Relaxed structures from a DFT study of interstitial H at the perfect screw dislocation in ZnTe (F-43m)

They can include metastable forms and reference structures, such as a clean host or a free molecule. Learned potentials proposed many of the starting structures, and made any amorphous part.

The defect in the dipole's cell (HTe288Zn288, charge -1), relaxed in r2SCAN:
577
Lattice="22.9788 -21.1906 2.1604 22.2197 21.1906 -2.162 0 0 17.2967" pbc="T T T"
Zn 32.444 11.059 -0.997
Te 14.896 10.079 -0.884
Te 29.923 10.239 -0.79
Zn 17.401 10.945 -0.702
Te 17.402 13.587 -0.693
Zn 27.394 14.604 -0.659
Te 19.935 6.565 -0.578
Te 27.438 6.66 -0.598
Te 22.417 10.13 -0.61
Zn 24.908 11.043 -0.631
Te 24.904 13.695 -0.578
Zn 19.887 14.499 -0.577
Zn 22.424 7.48 -0.541
Zn 19.96 3.917 -0.393
Zn 27.471 4.004 -0.407
Te 19.875 17.146 -0.427
Zn 22.346 18.076 -0.38
Te 22.251 20.719 -0.085
Zn 17.652 0.37 0.038
Zn 25.059 0.456 -0.007
Te 15.207 -0.557 0.14
Te 6.105 3.164 0.343
Te 27.714 -3.972 0.409
Zn 32.208 0.582 0.397
Zn 30.206 -3.054 0.453
Zn 15.233 -3.173 0.555
Zn 38.684 3.809 0.575
Zn 8.555 4.112 0.636
Te 32.827 -7.484 0.834
Te 8.594 6.733 0.756
Zn 12.745 -6.664 0.976
Te 12.743 -4.032 0.974
Te 36.149 2.982 0.982
Zn 33.709 7.51 1.044
Te 11.119 10.154 1.007
Zn 35.348 -6.681 1.139
Te 35.378 -4.052 1.113
Zn 35.501 0.338 1.062
Zn 11.129 7.506 1.115
Te 33.711 10.167 1.125
Zn 13.639 10.981 1.244
Te 10.222 -7.478 1.265
Te 31.181 6.754 1.344
Zn 37.904 -3.348 1.441
Te 13.685 2.947 1.401
Zn 31.227 4.121 1.431
Te 16.165 6.529 1.434
Zn 28.667 11.101 1.399
Zn 16.134 14.483 1.449
Te 18.662 10.076 1.475
Te 26.176 10.185 1.52
Zn 21.153 10.988 1.549
Te 28.67 13.751 1.473
Zn 7.664 -3.074 1.553
Zn 16.175 3.867 1.622
Te 23.692 6.62 1.628
Zn 18.663 7.426 1.56
Zn 26.183 7.533 1.563
Te 21.151 13.638 1.584
Zn 23.637 14.553 1.599
Te 5.154 -3.932 1.67
Te 37.97 -0.69 1.663
Te 28.759 3.106 1.724
Te 21.24 3.049 1.803
Zn 23.721 3.97 1.804
Te 23.612 17.204 1.758
Te 7.421 -0.404 1.975
Zn 40.387 0.392 2.046
Zn 28.79 0.43 2.11
Zn 2.48 0.475 2.083
Te 18.904 -0.517 2.225
Te 26.297 -0.434 2.187
Zn 13.818 0.316 2.199
Zn 21.361 0.413 2.157
Zn 9.683 0.704 2.445
Te 21.603 -18.141 2.488
Zn 24.073 -17.203 2.463
Te 23.972 -3.994 2.5
Zn 18.971 -3.157 2.523
Zn 26.457 -3.062 2.527
Zn 4.836 4.051 2.518
Te 24.058 -14.56 2.641
Zn 18.998 -13.78 2.73
Zn 26.542 -13.635 2.694
Te 26.553 -10.991 2.743
Zn 21.509 -10.204 2.724
Te 21.513 -7.555 2.688
Zn 24.002 -6.637 2.664
Te 16.495 -4.067 2.709
Te 31.612 -3.864 2.713
Zn 32.201 0.796 2.744
Te 40.041 2.974 2.658
Te 19.019 -11.123 2.811
Te 29.066 -7.43 2.783
Zn 16.506 -6.705 2.828
Te 9.865 3.264 2.827
Te 16.505 -14.698 2.884
Zn 29.05 -10.073 2.869
Zn 31.578 -6.513 2.935
Zn 14.006 -10.205 3.049
Te 14.006 -7.561 3.103
Zn 34.937 4.035 3.148
Zn 11.504 -3.081 3.167
Zn 34.171 -3.083 3.231
Te 34.976 6.673 3.191
Te 36.614 -7.568 3.343
H 37.682 -0.71 3.313
Te 12.393 6.587 3.334
Zn 32.445 11.068 3.325
Te 11.644 -0.489 3.433
Te 34.464 -0.47 3.381
Te 14.896 10.085 3.441
Zn 8.963 -6.567 3.471
Zn 12.441 3.935 3.45
Zn 29.926 7.593 3.531
Te 29.928 10.237 3.538
Te 8.973 -3.908 3.641
Te 32.444 3.307 3.604
Zn 14.911 7.437 3.556
Zn 17.399 10.959 3.614
Te 17.398 13.604 3.619
Te 39.103 -4.062 3.712
Te 19.937 6.566 3.743
Te 27.446 6.662 3.717
Te 22.421 10.131 3.713
Zn 24.912 11.042 3.689
Te 24.907 13.694 3.744
Zn 19.886 14.508 3.746
Zn 27.398 14.603 3.663
Te 17.479 2.999 3.846
Zn 27.484 4.006 3.841
Zn 22.427 7.481 3.777
Zn 41.585 -3.172 3.902
Zn 3.873 -3.068 3.872
Zn 19.961 3.919 3.927
Te 19.866 17.155 3.896
Zn 22.341 18.079 3.942
Te 24.993 3.102 3.981
Te 41.517 -0.526 4.227
Te 3.733 -0.423 4.206
Zn 6.166 0.55 4.192
Te 22.245 20.722 4.24
Te 22.611 -0.472 4.349
Te 30.184 -0.327 4.287
Zn 43.971 0.419 4.269
Zn 25.07 0.463 4.31
Zn 17.652 0.373 4.362
Te 15.207 -0.554 4.465
Te 25.351 -18.081 4.596
Zn 22.717 -3.112 4.638
Zn 20.304 -17.272 4.691
Te 20.236 -4.031 4.698
Te 27.779 -3.913 4.719
Te 6.104 3.164 4.666
Zn 22.782 -13.7 4.814
Te 25.291 -7.482 4.838
Zn 20.259 -6.675 4.847
Zn 30.268 -2.939 4.751
Te 20.293 -14.623 4.866
Te 27.813 -14.502 4.856
Te 22.79 -11.052 4.88
Zn 25.282 -10.129 4.895
Zn 27.788 -6.557 4.91
Zn 15.235 -3.17 4.879
Zn 38.733 3.854 4.922
Zn 17.773 -10.221 4.989
Te 17.771 -7.577 4.978
Zn 8.554 4.113 4.959
Zn 15.274 -13.738 5.081
Zn 30.3 -13.591 5.052
Te 30.314 -10.955 5.056
Te 8.594 6.734 5.079
Te 15.275 -11.088 5.181
Te 32.832 -7.465 5.155
Zn 32.832 -10.115 5.281
Zn 12.748 -6.66 5.299
Te 12.744 -4.028 5.298
Te 36.182 3.097 5.271
Te 11.118 10.157 5.329
Zn 35.742 0.481 5.394
Zn 11.128 7.508 5.438
Zn 33.705 7.549 5.39
Zn 35.357 -6.673 5.475
Te 35.378 -4.035 5.456
Te 33.707 10.195 5.461
Te 10.224 -7.471 5.589
Zn 13.637 10.984 5.571
Te 13.683 2.948 5.723
Te 31.182 6.76 5.689
Zn 28.669 11.1 5.723
Zn 31.164 4.127 5.751
Te 16.163 6.531 5.757
Te 18.662 10.078 5.788
Te 26.178 10.184 5.841
Te 28.672 13.75 5.798
Zn 16.141 14.477 5.774
Zn 37.85 -3.152 5.888
Zn 7.665 -3.075 5.875
Zn 16.172 3.869 5.943
Te 23.693 6.624 5.949
Zn 18.662 7.428 5.878
Zn 26.185 7.531 5.877
Zn 21.153 10.99 5.868
Te 21.151 13.64 5.902
Zn 23.638 14.554 5.919
Te 5.155 -3.934 5.992
Te 28.718 3.163 6.05
Te 21.243 3.051 6.122
Zn 23.722 3.976 6.114
Te 23.613 17.205 6.076
Te 7.418 -0.406 6.296
Zn 28.826 0.521 6.347
Zn 40.311 0.419 6.437
Zn 2.476 0.477 6.405
Te 37.899 -0.556 6.459
Te 18.907 -0.514 6.548
Te 26.36 -0.414 6.491
Zn 13.813 0.317 6.521
Zn 21.363 0.416 6.478
Te 21.609 -18.137 6.806
Zn 24.081 -17.201 6.783
Te 24.001 -3.976 6.821
Zn 18.974 -3.154 6.846
Zn 26.492 -3.052 6.838
Zn 9.679 0.704 6.767
Zn 4.834 4.05 6.843
Te 24.061 -14.556 6.962
Zn 26.546 -13.632 7.016
Zn 21.523 -10.189 7.047
Te 21.529 -7.54 7.01
Zn 24.019 -6.622 6.984
Te 16.498 -4.062 7.032
Te 31.587 -3.875 7.047
Te 40.089 3.019 6.987
Zn 19.021 -13.758 7.056
Te 19.032 -11.103 7.134
Te 26.555 -10.987 7.066
Te 29.064 -7.425 7.105
Te 16.525 -14.663 7.203
Zn 29.051 -10.071 7.191
Zn 16.51 -6.699 7.152
Te 9.863 3.264 7.151
Zn 31.578 -6.532 7.266
Zn 14.011 -10.194 7.375
Te 14.009 -7.551 7.428
Zn 11.503 -3.08 7.492
Zn 35.015 4.05 7.489
Te 34.972 6.678 7.523
Zn 34.115 -3.133 7.57
Te 34.355 -0.474 7.572
Te 36.615 -7.565 7.673
Te 12.392 6.585 7.657
Zn 32.442 11.075 7.664
Zn 8.963 -6.567 7.797
Te 11.639 -0.487 7.757
Zn 12.44 3.933 7.774
Te 14.895 10.083 7.765
Te 32.447 3.327 7.928
Zn 14.91 7.434 7.88
Zn 29.918 7.601 7.871
Te 29.925 10.241 7.87
Zn 17.403 10.945 7.934
Te 17.406 13.585 7.936
Te 39.115 -4.077 8.044
Te 8.973 -3.908 7.965
Te 27.436 6.679 8.05
Te 22.419 10.132 8.033
Zn 24.911 11.043 8.01
Zn 27.397 14.604 7.986
Te 19.935 6.567 8.062
Zn 22.423 7.483 8.098
Te 24.907 13.694 8.065
Zn 19.889 14.505 8.068
Zn 41.584 -3.156 8.235
Zn 3.873 -3.068 8.193
Zn 32.246 0.786 8.193
Te 17.476 2.999 8.167
Zn 19.957 3.92 8.245
Zn 27.449 4.032 8.192
Te 19.876 17.149 8.214
Te 24.978 3.106 8.303
Zn 22.346 18.077 8.265
Te 3.732 -0.422 8.527
Zn 6.165 0.549 8.514
Te 41.534 -0.517 8.566
Zn 43.979 0.423 8.606
Zn 25.093 0.468 8.614
Te 22.256 20.718 8.568
Te 22.628 -0.467 8.661
Te 30.029 -0.404 8.652
Zn 17.644 0.373 8.68
Te 15.201 -0.556 8.786
Zn 36.562 0.346 8.793
Te 25.35 -18.08 8.921
Zn 20.344 -17.248 9.014
Te 20.243 -4.027 9.018
Zn 22.725 -3.107 8.956
Te 6.101 3.163 8.991
Zn 22.797 -13.688 9.139
Te 27.772 -3.919 9.055
Te 20.311 -14.604 9.191
Te 27.812 -14.502 9.18
Te 22.797 -11.043 9.205
Zn 25.288 -10.126 9.22
Te 25.291 -7.48 9.163
Zn 20.265 -6.671 9.169
Zn 27.788 -6.568 9.24
Zn 15.233 -3.17 9.202
Zn 30.295 -3.062 9.156
Zn 38.762 3.886 9.23
Zn 17.776 -10.218 9.314
Te 17.775 -7.574 9.301
Zn 8.552 4.11 9.283
Zn 15.283 -13.735 9.411
Zn 30.298 -13.593 9.376
Te 30.311 -10.956 9.379
Te 8.592 6.731 9.402
Te 15.275 -11.086 9.505
Te 32.831 -7.473 9.482
Te 36.281 2.975 9.49
Zn 32.831 -10.121 9.606
Zn 12.747 -6.659 9.626
Te 12.742 -4.027 9.623
Zn 33.708 7.534 9.738
Te 11.116 10.149 9.652
Zn 35.352 -6.652 9.797
Te 35.352 -4.018 9.795
Zn 11.127 7.502 9.762
Te 33.705 10.18 9.792
Te 10.221 -7.466 9.92
Zn 13.633 10.985 9.892
Te 13.684 2.947 10.048
Te 31.179 6.742 10.018
Zn 31.139 4.114 10.132
Te 16.164 6.527 10.08
Te 18.665 10.066 10.111
Zn 28.662 11.107 10.052
Te 28.667 13.755 10.124
Zn 16.143 14.445 10.088
Zn 37.855 -3.169 10.199
Zn 7.667 -3.076 10.199
Zn 18.664 7.419 10.203
Zn 26.17 7.542 10.212
Te 26.171 10.191 10.168
Zn 21.154 10.986 10.193
Te 21.154 13.635 10.225
Zn 23.64 14.551 10.243
Te 5.157 -3.933 10.314
Zn 16.173 3.865 10.268
Te 23.683 6.625 10.273
Te 21.23 3.052 10.443
Te 28.693 3.161 10.383
Zn 23.706 3.979 10.441
Te 23.62 17.201 10.398
Te 7.423 -0.406 10.617
Zn 2.482 0.476 10.73
Te 37.841 -0.598 10.82
Te 26.324 -0.424 10.82
Zn 13.815 0.315 10.848
Zn 21.351 0.415 10.783
Zn 40.261 0.359 10.763
Zn 28.771 0.538 10.77
Te 18.897 -0.517 10.862
Te 21.615 -18.134 11.139
Zn 24.083 -17.201 11.113
Te 23.99 -3.98 11.146
Zn 9.685 0.703 11.088
Zn 18.971 -3.157 11.166
Zn 26.48 -3.064 11.178
Zn 4.832 4.046 11.169
Te 24.062 -14.557 11.289
Zn 26.545 -13.636 11.342
Te 21.525 -7.54 11.335
Zn 24.016 -6.626 11.311
Te 40.069 2.987 11.308
Zn 19.034 -13.748 11.383
Te 26.552 -10.992 11.392
Zn 21.525 -10.187 11.373
Te 29.054 -7.439 11.435
Te 16.494 -4.066 11.355
Te 31.583 -3.909 11.409
Te 16.54 -14.645 11.53
Te 19.035 -11.097 11.46
Zn 29.047 -10.083 11.518
Zn 16.507 -6.704 11.476
Te 9.863 3.262 11.474
Zn 31.57 -6.562 11.599
Zn 14.009 -10.203 11.704
Te 14.006 -7.559 11.753
Zn 11.502 -3.081 11.818
Te 34.273 -0.492 11.833
Zn 35.023 3.907 11.782
Te 34.982 6.575 11.822
Zn 34.107 -3.092 11.949
Te 36.607 -7.565 11.994
Te 12.391 6.583 11.982
Zn 32.441 11.064 11.995
Zn 8.961 -6.565 12.128
Te 11.642 -0.488 12.084
Zn 12.44 3.932 12.098
Te 14.895 10.077 12.085
Zn 14.909 7.431 12.203
Zn 29.909 7.595 12.2
Te 29.921 10.237 12.19
Te 39.133 -4.121 12.337
Te 8.972 -3.906 12.292
Te 32.44 3.266 12.258
Zn 17.406 10.928 12.257
Zn 24.906 11.043 12.342
Te 17.416 13.563 12.252
Zn 27.393 14.607 12.313
Te 19.933 6.565 12.393
Te 27.425 6.679 12.373
Zn 22.422 7.48 12.43
Te 22.416 10.13 12.362
Te 24.903 13.695 12.394
Zn 19.892 14.499 12.39
Zn 41.586 -3.165 12.55
Zn 3.878 -3.069 12.517
Te 17.478 2.996 12.494
Zn 27.428 4.034 12.543
Te 19.886 17.143 12.532
Te 24.957 3.103 12.624
Zn 19.959 3.917 12.578
Zn 22.354 18.072 12.585
Zn 32.237 0.712 12.657
Te 3.744 -0.423 12.848
Zn 6.175 0.549 12.837
Te 41.534 -0.533 12.881
Zn 43.971 0.417 12.924
Zn 25.029 0.465 12.93
Te 22.272 20.716 12.877
Te 22.581 -0.479 12.974
Te 29.974 -0.425 12.989
Zn 17.651 0.37 13.007
Te 15.206 -0.558 13.112
Zn 36.373 0.299 13.182
Te 25.348 -18.082 13.251
Zn 20.318 -17.269 13.345
Te 20.228 -4.037 13.341
Zn 22.707 -3.117 13.281
Te 6.104 3.162 13.316
Te 27.749 -3.935 13.388
Te 20.303 -14.619 13.519
Te 27.809 -14.507 13.506
Zn 22.787 -13.699 13.465
Te 22.789 -11.053 13.531
Zn 25.28 -10.137 13.546
Te 25.28 -7.491 13.49
Zn 20.253 -6.681 13.494
Zn 15.233 -3.173 13.527
Zn 30.267 -3.079 13.502
Zn 38.726 3.846 13.549
Zn 17.765 -10.232 13.641
Te 17.764 -7.586 13.627
Zn 27.776 -6.582 13.571
Zn 8.554 4.109 13.608
Zn 15.269 -13.761 13.739
Zn 30.296 -13.6 13.701
Te 30.308 -10.966 13.704
Te 8.592 6.729 13.728
Te 15.265 -11.108 13.831
Te 32.828 -7.492 13.809
Zn 32.828 -10.135 13.932
Te 12.742 -4.032 13.947
Te 36.247 2.938 13.856
Zn 12.745 -6.665 13.952
Zn 33.715 7.478 14.043
Te 11.116 10.146 13.98
Zn 35.344 -6.655 14.123
Te 35.355 -4.032 14.132
Zn 11.127 7.5 14.088
Te 33.709 10.14 14.105
Te 10.22 -7.475 14.245
Zn 13.635 10.974 14.214
Te 31.174 6.733 14.33
Te 13.685 2.946 14.373
Te 16.164 6.527 14.406
Te 18.66 10.073 14.447
Zn 28.659 11.105 14.373
Te 28.667 13.753 14.447
Zn 16.159 14.411 14.404
Zn 37.874 -3.181 14.451
Zn 7.664 -3.074 14.526
Zn 31.154 4.106 14.481
Zn 18.663 7.424 14.533
Zn 26.174 7.532 14.548
Te 26.171 10.185 14.495
Zn 21.151 10.986 14.521
Te 5.154 -3.931 14.642
Zn 16.174 3.866 14.594
Te 23.686 6.619 14.602
Te 21.149 13.636 14.555
Zn 23.635 14.552 14.572
Te 28.682 3.152 14.696
Te 23.613 17.203 14.729
Te 21.236 3.047 14.775
Zn 23.716 3.97 14.783
Te 7.421 -0.404 14.946
Zn 40.17 0.301 15.038
Zn 2.495 0.477 15.049
Te 37.783 -0.685 15.117
Te 26.235 -0.441 15.121
Zn 21.357 0.411 15.124
Zn 28.668 0.52 15.064
Te 18.9 -0.52 15.194
Zn 13.818 0.315 15.172
Zn 24.069 -17.208 15.44
Zn 9.684 0.702 15.417
Te 21.6 -18.142 15.47
Te 23.965 -3.996 15.47
Zn 18.967 -3.161 15.494
Zn 26.45 -3.073 15.505
Zn 4.834 4.048 15.493
Te 24.055 -14.564 15.615
Zn 24 -6.639 15.636
Te 40.028 2.946 15.638
Zn 19.014 -13.767 15.707
Zn 26.54 -13.642 15.667
Te 26.547 -10.999 15.717
Zn 21.512 -10.201 15.697
Te 21.511 -7.554 15.659
Te 16.491 -4.072 15.68
Te 31.597 -3.912 15.721
Te 19.023 -11.114 15.785
Zn 29.044 -10.088 15.84
Te 29.052 -7.447 15.76
Zn 16.502 -6.711 15.802
Te 9.865 3.262 15.8
Te 16.525 -14.675 15.857
Zn 31.566 -6.553 15.913
Zn 14.002 -10.216 16.029
Te 14.002 -7.571 16.077
Zn 11.503 -3.082 16.141
Zn 34.883 3.859 16.148
Zn 34.125 -2.98 16.243
Te 34.968 6.544 16.152
Te 36.616 -7.58 16.312
Te 34.185 -0.398 16.254
Te 12.393 6.584 16.308
Zn 8.96 -6.565 16.449
Te 11.644 -0.489 16.407
Zn 12.442 3.932 16.424
Te 32.375 3.13 16.547
Zn 14.911 7.432 16.529
Zn 29.914 7.599 16.512
Te 39.169 -4.16 16.61
Te 8.972 -3.906 16.616
Zn 3.873 -3.068 16.845
Te 17.479 2.997 16.819
Zn 41.604 -3.177 16.873
Te 24.982 3.097 16.961
Te 41.568 -0.527 17.145
Te 29.843 -0.484 17.198
Te 3.737 -0.422 17.179
Zn 44.005 0.421 17.226
Zn 6.169 0.549 17.165
Te 22.598 -0.478 17.317
Te 25.35 -18.082 17.572
Zn 22.705 -3.118 17.611
Zn 20.277 -17.293 17.672
Te 20.226 -4.04 17.669
Te 20.286 -14.638 17.842
Te 27.81 -14.505 17.83
Zn 22.771 -13.714 17.789
Te 25.263 -7.51 17.813
Zn 20.249 -6.685 17.821
Te 22.778 -11.067 17.854
Zn 25.268 -10.152 17.87
Zn 27.756 -6.604 17.891
Zn 30.297 -13.597 18.026
Te 30.309 -10.962 18.029
Zn 17.757 -10.24 17.965
Te 17.761 -7.592 17.952
Zn 15.247 -13.782 18.059
Te 15.26 -11.123 18.156
Zn 32.828 -10.128 18.256
